Computed values

We ran SOGGA on Ge substituting for In (next to 3 As, 2 In and 1 Sb) in In3AsSb2 (space group P1) (1 in 18) and found that its average DOS within approximately ±0.4 eV of the Fermi level is 0.368 states/eV per atom.
We ran WC on a neutral gold-site vacancy in CaAuZn2Ge (space group No. 107) (25-atom cell) and found that its average DOS within approximately ±0.4 eV of the Fermi level is 0.352 states/eV per atom.
When RuN2 (space group No. 58) is calculated with BEEF-vdW, the average DOS within approximately ±0.4 eV of the Fermi level is 0.508 states/eV per atom.
When Co substituting for Cu in AuCuZn2 (space group Pmmn) (1 in 8) is calculated with vdW-DF-C09, the average DOS within approximately ±0.4 eV of the Fermi level is 0.312 states/eV per atom, the spin polarization around the Fermi energy is -9.96 %, the total magnetization of the cell is 0.989 Bohr magnetons and the largest on-site spin moment is 0.958 Bohr magnetons.
We ran r2SCAN+rVV10+SOC on a substitutional iridium dopant (site 2 of 2) in 4H-Ag (space group No. 194) (1 in 36) (remark: doubtful: the k-mesh, or the interpolation on it, may be too coarse) and found that its average DOS within approximately ±0.4 eV of the Fermi level is 0.311 states/eV per atom.
When ScHf2Al9 (space group No. 123) is calculated with mBEEF, the average DOS within approximately ±0.4 eV of the Fermi level is 0.354 states/eV per atom.
We ran r2SCAN-L on a neutral scandium-site vacancy in ScHfN (space group No. 156) (27-atom cell) and found that its average DOS within approximately ±0.4 eV of the Fermi level is 0.705 states/eV per atom.
We ran BEEF-vdW on a neutral indium-on-titanium antisite defect (15-fold site) in Ti3InN (space group No. 65) (30-atom cell) and found that its average DOS within approximately ±0.4 eV of the Fermi level is 0.690 states/eV per atom.
We ran SCAN+rVV10 on a neutral Fe-on-P antisite in YFe2GeP (space group I4mm) (25-atom cell) (remark: doubtful: the cells may be in different spin or electronic states, so their differences needn't come from the stated change) and found that its average DOS within approximately ±0.4 eV of the Fermi level is 0.725 states/eV per atom.
When zirconium replacing tantalum in TaNbMo2C2 (space group No. 156) (1 in 4) is calculated with HSE12s, the average DOS within approximately ±0.4 eV of the Fermi level is 0.299 states/eV per atom.
When Pb substituting for Co in PtCoO2 (space group R-3m) (1 in 7) is calculated with DFT-HSE06, the average DOS within approximately ±0.4 eV of the Fermi level is 0.185 states/eV per atom.
When HfZrSbAs (space group No. 187) is calculated with DFT-PBEsol, the average DOS within approximately ±0.4 eV of the Fermi level is 0.294 states/eV per atom.
When Sn substituting for Mg in Mg2YPd5 (space group I4/mmm) (1 in 8) is calculated with HSE03, the average DOS within approximately ±0.4 eV of the Fermi level is 0.281 states/eV per atom.
When nickel replacing zinc (14-fold site) in Pd4Zn2GaSn (space group No. 123) (1 in 8) is calculated with DFT-HSE06, the average DOS within approximately ±0.4 eV of the Fermi level is 0.283 states/eV per atom.
We ran rVV10 on a neutral Te vacancy (site 1 of 3) in Sb2SSeTe (space group P1) (30-atom cell) (remark: doubtful: it relaxed to a cell whose proportions differ from the given one's by over 8%) and found that its average DOS within approximately ±0.4 eV of the Fermi level is 0.160 states/eV per atom.
We ran DFT-PBEsol on Ti5Cu2Ni (space group No. 139) (remark: doubtful: the average over energy may be far from the value at the Fermi level itself, and can even change the other way) and found that its average DOS within approximately ±0.4 eV of the Fermi level is 1.504 states/eV per atom.